Calculated properties

According to DFT-HSE06, Ti2NbCo6Ni3 (R3m) (-0.5% biaxial strain in the (11-20) plane) (remark: doubtful: the average over energy may be far from the value at the Fermi level itself, and can even change the other way) has a density of electronic states g(E) within roughly 0.4 eV on either side of the Fermi level of 0.482 states/eV per atom.

At the r2SCAN+rVV10 level, V11Fe (Immm) shows a density of electronic states g(E) within roughly 0.4 eV on either side of the Fermi level of 1.301 states/eV per atom.